{"compound": "orthorhombic ZrSeTe", "space_group": "I212121", "system": "uniaxial [010] strain of +1%", "method": "DFT-r2SCAN", "strong-absorption edge at α = 10 × 10⁴ cm⁻¹ [eV]": 1.930, "R at 589 nm [%]": 29.94, "real part of the complex refractive index at 589 nm": 3.336, "k (589 nm)": 0.495, "real part of the complex refractive index at 193 nm": 1.543, "k (193 nm)": 1.149}
{"compound": "V2O5", "space_group": "Pnma", "method": "DFT-PBEsol", "strong-absorption edge at α = 10 × 10⁴ cm⁻¹ [eV]": 2.427, "k (589 nm)": 0.016}
{"compound": "hexagonal CuAlSe2", "space_group": "P63/mmc", "method": "MN15-L", "strong-absorption edge at α = 10 × 10⁴ cm⁻¹ [eV]": 2.743, "R at 589 nm [%]": 24.57, "real part of the complex refractive index at 589 nm": 2.965, "k (589 nm)": 0.037, "real part of the complex refractive index at 193 nm": 2.738, "k (193 nm)": 1.829, "experiment": "CuAlSe2 (chalcopyrite, I-42d): refractive index = 2.6"}
{"compound": "trigonal Al6NP4As", "space_group": "P3m1", "method": "DFT-r2SCAN", "strong-absorption edge at α = 10 × 10⁴ cm⁻¹ [eV]": 3.761, "R at 589 nm [%]": 24.83, "real part of the complex refractive index at 589 nm": 2.983, "k (589 nm)": 0.090, "real part of the complex refractive index at 193 nm": 1.889, "k (193 nm)": 2.738}
{"compound": "trigonal MgHfF6", "space_group": "P-31c", "method": "DFT-r2SCAN", "strong-absorption edge at α = 10 × 10⁴ cm⁻¹ [eV]": 8.652, "R at 589 nm [%]": 3.494, "real part of the complex refractive index at 589 nm": 1.460, "k (589 nm)": 0.000, "real part of the complex refractive index at 193 nm": 1.586, "k (193 nm)": 0.000}
{"compound": "monoclinic Al2SeSCl2", "space_group": "Pm", "system": "uniaxial [010] strain of +1.2%", "method": "r²SCAN+D3(BJ)", "strong-absorption edge at α = 10 × 10⁴ cm⁻¹ [eV]": 4.947, "R at 589 nm [%]": 12.15, "real part of the complex refractive index at 589 nm": 2.070, "k (589 nm)": 0.000, "real part of the complex refractive index at 193 nm": 2.666, "k (193 nm)": 1.629}
{"compound": "gamma-GeTe", "space_group": "Pnma", "method": "rev-vdW-DF2", "strong-absorption edge at α = 10 × 10⁴ cm⁻¹ [eV]": 0.691, "R at 589 nm [%]": 78.34, "real part of the complex refractive index at 589 nm": 3.198, "k (589 nm)": 6.437, "real part of the complex refractive index at 193 nm": 1.652, "k (193 nm)": 1.982, "experiment": "GeTe (distorted rock-salt, R3m): refractive index = 6 (electronic part, low-frequency (long-wavelength) limit)"}
{"compound": "tetragonal Ge2Sn2STe3", "space_group": "P4mm", "method": "DFT-r2SCAN", "strong-absorption edge at α = 10 × 10⁴ cm⁻¹ [eV]": 0.823, "R at 589 nm [%]": 64.35, "real part of the complex refractive index at 589 nm": 3.796, "real part of the complex refractive index at 193 nm": 1.192, "k (193 nm)": 1.883}
{"compound": "tetragonal MgPbP2", "space_group": "I-42d", "system": "uniaxial [001] strain of +2.4%", "method": "DFT-r2SCAN", "strong-absorption edge at α = 10 × 10⁴ cm⁻¹ [eV]": 1.484, "R at 589 nm [%]": 35.03, "real part of the complex refractive index at 589 nm": 3.146, "k (589 nm)": 1.477, "real part of the complex refractive index at 193 nm": 1.536, "k (193 nm)": 2.167}
{"compound": "CuSiPS", "space_group": "R3m", "system": "on the lattice of CuSiAsS", "method": "DFT-PBEsol", "strong-absorption edge at α = 10 × 10⁴ cm⁻¹ [eV]": 1.832, "R at 589 nm [%]": 34.98, "real part of the complex refractive index at 589 nm": 3.768, "k (589 nm)": 0.670, "real part of the complex refractive index at 193 nm": 1.892, "k (193 nm)": 2.217}
{"compound": "trigonal MgIn2SnO6", "space_group": "P-3m1", "system": "lattice parameters set to MgGa2SnO6 values", "method": "HSE06+D3", "strong-absorption edge at α = 10 × 10⁴ cm⁻¹ [eV]": 4.176, "R at 589 nm [%]": 10.47, "real part of the complex refractive index at 589 nm": 1.957, "k (589 nm)": 0.000, "real part of the complex refractive index at 193 nm": 1.942, "k (193 nm)": 0.404}
{"compound": "Sr2Ca2AsBiO", "space_group": "I4mm", "system": "+1.5% biaxial strain in the (110) plane", "method": "DFT-r2SCAN", "strong-absorption edge at α = 10 × 10⁴ cm⁻¹ [eV]": 2.315, "R at 589 nm [%]": 29.10, "real part of the complex refractive index at 589 nm": 3.324, "real part of the complex refractive index at 193 nm": 1.226, "k (193 nm)": 1.725}
{"compound": "orthorhombic Be2Zn2STe3", "space_group": "Pmm2", "system": "at 0.5 GPa", "method": "TASK", "strong-absorption edge at α = 10 × 10⁴ cm⁻¹ [eV]": 3.943, "R at 589 nm [%]": 19.09, "real part of the complex refractive index at 589 nm": 2.552, "k (589 nm)": 0.000, "real part of the complex refractive index at 193 nm": 2.818, "k (193 nm)": 2.533}
{"compound": "monoclinic As4Se2S3", "space_group": "C2/c", "system": "uniaxial [100] strain of -3.6%", "method": "DFT (LDA)", "strong-absorption edge at α = 10 × 10⁴ cm⁻¹ [eV]": 1.540, "R at 589 nm [%]": 39.95, "real part of the complex refractive index at 589 nm": 3.860, "real part of the complex refractive index at 193 nm": 1.712, "k (193 nm)": 1.829}
{"compound": "orthorhombic Rb2Ag2ZrSe4", "space_group": "C222", "method": "DFT-PBEsol", "strong-absorption edge at α = 10 × 10⁴ cm⁻¹ [eV]": 2.566, "R at 589 nm [%]": 24.88, "real part of the complex refractive index at 589 nm": 2.984, "k (589 nm)": 0.135, "real part of the complex refractive index at 193 nm": 1.966, "k (193 nm)": 1.486}
{"compound": "tetragonal Ge2SiN4", "space_group": "I-42d", "system": "under uniaxial strain of +2% in the [001] direction, other dimensions fixed", "method": "DFT-r2SCAN", "strong-absorption edge at α = 10 × 10⁴ cm⁻¹ [eV]": 4.712, "R at 589 nm [%]": 15.40, "real part of the complex refractive index at 589 nm": 2.292, "k (589 nm)": 0.000, "real part of the complex refractive index at 193 nm": 2.701, "k (193 nm)": 0.765}
{"compound": "monoclinic Ag6Si2O7", "space_group": "P2/c", "system": "under uniaxial strain of +3% in the [010] direction, other dimensions fixed", "method": "GW (G0W0 from PBEsol)", "strong-absorption edge at α = 10 × 10⁴ cm⁻¹ [eV]": 2.669, "R at 589 nm [%]": 17.10, "real part of the complex refractive index at 589 nm": 2.403, "k (589 nm)": 0.119, "real part of the complex refractive index at 193 nm": 2.026, "k (193 nm)": 0.836}
{"compound": "Cd3GeO4", "space_group": "P1", "system": "on the lattice of Hg3GeO4", "method": "DFT-r2SCAN", "strong-absorption edge at α = 10 × 10⁴ cm⁻¹ [eV]": 2.354, "R at 589 nm [%]": 21.06, "real part of the complex refractive index at 589 nm": 2.689, "k (589 nm)": 0.131, "real part of the complex refractive index at 193 nm": 1.562, "k (193 nm)": 0.735}
{"compound": "tetragonal CsAgCdTe2", "space_group": "I-4m2", "method": "DFT-r2SCAN", "strong-absorption edge at α = 10 × 10⁴ cm⁻¹ [eV]": 2.785, "R at 589 nm [%]": 24.49, "real part of the complex refractive index at 589 nm": 2.950, "k (589 nm)": 0.156, "real part of the complex refractive index at 193 nm": 1.286, "k (193 nm)": 2.057}
{"compound": "BaHfAs2O8", "space_group": "P-3m1", "system": "on the lattice of BaHfP2O8", "method": "DD-RSH-CAM", "strong-absorption edge at α = 10 × 10⁴ cm⁻¹ [eV]": 9.300, "R at 589 nm [%]": 6.022, "real part of the complex refractive index at 589 nm": 1.650, "k (589 nm)": 0.000, "real part of the complex refractive index at 193 nm": 1.785, "k (193 nm)": 0.000}
{"compound": "Ba2SrIn3Si3H3", "space_group": "R3", "method": "HSE12", "strong-absorption edge at α = 10 × 10⁴ cm⁻¹ [eV]": 1.891, "R at 589 nm [%]": 41.12, "real part of the complex refractive index at 589 nm": 4.358, "k (589 nm)": 0.946, "real part of the complex refractive index at 193 nm": 0.972, "k (193 nm)": 2.099}
{"compound": "rhombohedral LiBi2NbO6", "space_group": "R3", "system": "50% unlike-species pairs, R3 ordering", "method": "DFT-PBEsol", "strong-absorption edge at α = 10 × 10⁴ cm⁻¹ [eV]": 2.985, "R at 589 nm [%]": 24.11, "real part of the complex refractive index at 589 nm": 2.929, "k (589 nm)": 0.000, "real part of the complex refractive index at 193 nm": 2.056, "k (193 nm)": 2.005}
{"compound": "orthorhombic SeO2", "space_group": "Pmc21", "method": "r²SCAN+D3(BJ)", "strong-absorption edge at α = 10 × 10⁴ cm⁻¹ [eV]": 4.460, "R at 589 nm [%]": 13.64, "real part of the complex refractive index at 589 nm": 2.171, "k (589 nm)": 0.000, "real part of the complex refractive index at 193 nm": 2.264, "k (193 nm)": 1.368, "experiment": "SeO2 (P42/mbc): refractive index = 1.76 (at 589 nm)"}
{"compound": "tetragonal β-Bi2O3", "method": "DFT-HSE06", "strong-absorption edge at α = 10 × 10⁴ cm⁻¹ [eV]": 3.756, "R at 589 nm [%]": 17.65, "real part of the complex refractive index at 589 nm": 2.449, "k (589 nm)": 0.000, "real part of the complex refractive index at 193 nm": 2.324, "k (193 nm)": 1.493, "experiment": "Bi2O3 (monoclinic, P21/c): refractive index = 2.45 (at 589 nm, only one index listed)"}